Simulation summary

When CaMg2Bi2 (P-3m1) (+0.75% biaxial strain in the (0001) plane) is calculated with PBEsol, the energy relative to the unstrained cell is 0.823 meV/atom and the mean in-plane stress, positive in tension is 0.611 GPa.

When BeCN2 (I-4m2) (+3% biaxial strain in the (001) plane) is calculated with PET-OMat-S (machine-learned potential), the energy relative to the unstrained cell is 9.043 meV/atom and the mean in-plane stress, positive in tension is 4.750 GPa.